First-principles data

r²SCAN run on B2 Be3 Co1 V3 (space group P-62m), (30-31) surface plane, treated as non-magnetic finished: surface energy = 3.26 J/m²
r2SCAN+rVV10 run on I3 Tl1 (space group P-3c1), (02-21) surface plane finished: surface energy = 0.23 J/m²
r2SCAN+rVV10 run on Bi1 In2 Te4 (space group I4/m), (130) surface plane (remark: may be polar) finished: surface energy = 0.36 J/m²
r²SCAN run on Ag1 Zn3 (space group Pmmn), (201) surface plane finished: surface energy = 0.81 J/m²
r²SCAN run on Ge2 Ni1 (space group Fm-3m), (110) surface plane, treated as non-magnetic finished: surface energy = 0.88 J/m²
r²SCAN run on Na1 O16 Sc1 Ti7 (space group Pmm2), (012) surface plane (remark: may be polar) finished: surface energy = 0.47 J/m²
r2SCAN+rVV10 run on Mo6 Se8 Th1 (space group R-3), (11-20) surface plane finished: surface energy = 0.78 J/m²
r²SCAN run on Cr1 Ga1 O3 (space group R3c), (01-12) surface plane (remark: may be polar) finished: surface energy = 1.62 J/m²
r²SCAN run on Y4InAlSi4 (space group P4/m), (130) surface finished: surface energy = 1.11 J/m²
r2SCAN+rVV10 run on I6 Li1 Ta1 (space group R-3), (10-10) surface plane finished: surface energy = 0.22 J/m²
r²SCAN run on As4 Au3 Nd3 (space group I-43d), (110) surface plane, different surface termination (remark: may be polar) finished: surface energy = 0.90 J/m²
r2SCAN+U run on Cr2 Ni1 O7 (space group P21), (10-1) surface plane finished: surface energy = 0.39 J/m²
r²SCAN run on Nb1 O6 Pb1 Tl1 Zr1 (space group R3m), (10-11) surface plane finished: surface energy = 0.96 J/m²
r2SCAN+rVV10 run on TlPrTe2 (space group R-3m), (10-14) surface finished: surface energy = 0.41 J/m²
r²SCAN run on N4 O8 Ta4 Ti1 Zr1 (space group P-1), (10-2) surface plane finished: surface energy = 1.31 J/m²
r2SCAN+rVV10 run on As1 Pt1 Se1 (space group P213), (100) surface plane finished: surface energy = 0.61 J/m²